Task: estimate the r2SCAN on HSE06 geometries result for niobium substituting for hafnium complexed with nitrogen substituting for oxygen (NbHf–NO) in monoclinic hafnium oxide (S = 1/2 center of charge +1 and roughly C1 symmetry, on the O site coordinated by 3 Hf at 2.08 Å on average) (remark: this charge is never the stable one).
Answer: total net spin on hafnium atoms -0.01 electrons, total net spin on nitrogen atoms 0.81 electrons, total net spin on niobium atoms -0.02 electrons and total net spin on oxygen atoms 0.22 electrons